Calculated properties

Task: estimate the HSE06 hybrid DFT result for a Zr atom (bonded to 7 O at 2.03 to 2.42 Å; 5.1 Å into the amorphous ZrO2 from the SiO2/ZrO2 interface nearest the channel's lower face) in a stack of ZrO2/SiO2 on Si(001) (remark: one small model of the interface).
Answer: Zr IAO charge (ground state) 1.63 e

Task: estimate the HSE06 hybrid DFT result for a Zr atom (bonded to 7 O at 2.04 to 2.29 Å; 6.4 Å into the orthorhombic Hf0.5Zr0.5O2 from the interface) in a stack of layer of (100)-oriented o-Hf0.5Zr0.5O2 with an amorphous Al2O3 underlayer (remark: one small model of the interface; the alloy is an ordered stand-in).
Answer: Zr IAO charge (ground state) 1.61 e

Q: What does HSE06 hybrid DFT give for a Zr atom (bonded to 5 O at 1.98 to 2.16 Å; 0.9 Å into the amorphous ZrO2 from the interface) in a stack of a-ZrO2/a-SiO2 stack (remark: one small model of the interface)?
A: The Zr IAO charge (ground state) is 1.66 e.

Task: estimate the HSE06 hybrid DFT result for a Zr atom (bonded to 6 O at 1.99 to 2.61 Å; 2.2 Å from the defect's centre; 0.6 Å into the amorphous ZrO2 from the interface) at an O vacancy (charge +2; 0.3 Å into the amorphous Al2O3 from the interface) in a stack of a-ZrO2/a-Al2O3 stack (remark: one small model of the interface; includes a wider rearrangement of the stack; atoms move off their sites; the defect has rebonded away from its first site).
Answer: Zr IAO charge (ground state) 1.70 e

Task: estimate the HSE06 hybrid DFT result for a Zr atom (bonded to 6 O at 1.95 to 2.22 Å; 1.3 Å into the amorphous Hf0.5Zr0.5O2 from the interface) in a stack of amorphous Hf0.5Zr0.5O2 on amorphous SiO2 (remark: one small model of the interface).
Answer: Zr IAO charge (ground state) 1.60 e